DFT results

Crystal; Space group; Case; Functional; Remark; Result
β-Ga2O3; C2/m; vacancy on O's site, fourfold O site, neutral, 1e20 defects/cm³, 300 K, relaxation-time approximation; r2SCAN + T-matrix and Boltzmann transport; "this method missed its lab check; a lower structure may have been missed; this charge state may not be the stable one"; "frequency below which phonons carry 50% of the heat 2.1 THz; MFP at the 50% point of the phonon thermal conductivity accumulation function 77 nm"
surface reaction Co(C2H4)Cl_ads → CoCl_ads + C2H4_ads over Co(0001); -; -; RPBE//rev-vdW-DF2; -; activation energy (E_a) relative to the adsorbed reactant state 0.07 eV